First-principles data

With HISS, we obtain for O vacancy near the amorphous SiO2/amorphous InGaZnO4 interface (model 2) (z = 3.2 Å into amorphous InGaZnO4, with z = 0 at interface 1) (remark: one site in one model; a metastable level in HSE06; the glass itself may hold the carrier; the same calculation in HSE06 missed its lab check) a +1/0 trap level above the valence band edge of amorphous InGaZnO4 of 2.64 eV. Calculations on Al on Ga's site with added F near the interface of amorphous Al2O3 on amorphous InGaZnO4 (2.2 Å into the amorphous InGaZnO4 from interface 1) with HISS (remark: one site in one model; an unsure charge correction; the same calculation in HSE06 missed its lab check) yield a +1/-1 trap level above the valence band edge of amorphous InGaZnO4 of 1.65 eV.